According to r²SCAN+rVV10, tetragonal SrTiN2(001) covered by tetragonal NbIr(110) (remark: this method failed a lab check: work of separation) has a work per unit area to separate the interface into two free surfaces of 2.81 J m⁻².
According to r²SCAN+rVV10, P-3m1 Sc2C(01-11) on P42/mnm SnO2(100) has a shortest interatomic distance across the interface of 1.94 Å and a dipole potential step across the interface of -2.53 eV.
According to DFT-r2SCAN, 6H-SiC(000-1) covered by CuAl has an interfacial energy γ of 1.97 J m⁻².
According to r²SCAN with HSE06 band edges, a crystalline PdV gate on a-ZrO2, interfacial oxygen 2 nm⁻² (remark: a learned potential made the glass; doubtful) has a ΦBp of 3.837 eV.
According to r²SCAN+rVV10, monoclinic lanthanum disilicate (001) covered by orthorhombic germanium selenide (100) has a work per unit area to separate the interface into two free surfaces of 0.63 J m⁻², a shortest interatomic distance across the interface of 1.94 Å and a dipole potential step across the interface of 1.38 eV.
At the HSE06 + SOC level, the junction between MgSTe (Te fraction 0.125) and germanium, pseudomorphic on GaAs(110) shows a valence-band offset (first layer minus the second layer) of -2.276 eV, a calculated energy gap of the first layer of 3.440 eV and a calculated energy gap of the second layer of 0.711 eV.
At the r²SCAN with HSE06 band edges level, ScAs on GaN(000-1) (remark: this method failed its lab check) shows a ΦBn of -0.30 eV and a ΦBp of 3.46 eV.
According to r²SCAN+rVV10, TeO2 on SnS has an interlayer binding energy of 16.50 meV/Å^2, a d_interlayer of 3.091 Å and an interlayer dipole step of -0.072 eV.